| compound | space group | experiment | method | theoretical band gap [eV] |
|---|---|---|---|---|
| CsSbCO3F2 | P1 | - | PBE0 | 6.3 |
| KGeSiH | P-3m1 | - | HSE06 | 2.2 |
| TiLiBO4 | I-4 | - | r²SCAN | 4.3 |
| AlScO3 | R3c | - | HSE06 | 6.7 |
| Na5As2H | R3m | - | PBEsol | 0.4 |
| tetragonal GaAgS2 | - | band gap = 2.7 eV | r2SCAN+rVV10 | 1.6 |
| AcScO3 | R-3c | - | HSE06 | 5.7 |
| PbTeO3 | P21/m | - | G0W0 with spin-orbit coupling | 3.6 |
| cubic perovskite CsCaCl3 | Pm-3m | - | HSE06 | 6.8 |
| SbOCl | C2/m | - | DD-RSH-CAM with spin-orbit coupling | 4.4 |
| NaSbP2Se6 | P21 | - | HSE06 | 2.5 |
| Tl2PbP4O12 | I-4 | - | r²SCAN | 4.7 |
| LuAgS2 | R3m | - | r2SCAN+rVV10 | 1.9 |
| chalcopyrite CaGeN2 | - | - | evGW0 | 4.5 |
| Au2ThKGe2 | P-3m1 | - | PBEsol | 0.0 |
| ScRu2Si2 | I4/mmm | - | PBEsol | 0.0 |
| ZrVO7P | C2/m | - | r²SCAN | 3.0 |
| CuCa2PBr2 | P63/mmc | - | HSE06 | 1.8 |
| ZrGa2Cl6 | Fm-3m | - | HSE06 | 4.6 |
| PbRb2GeBr6 | Pc | - | r²SCAN | 2.5 |
| Al2BiSe4 | P4/nnc | - | HSE06 | 3.0 |
| ZnGa2As3H3Se | Cmc21 | - | r²SCAN | 1.6 |
| Ag2BiInTe4 | I-42m | - | HSE06 | 0.9 |
| CaHF | P4/nmm | - | HSE06 | 3.8 |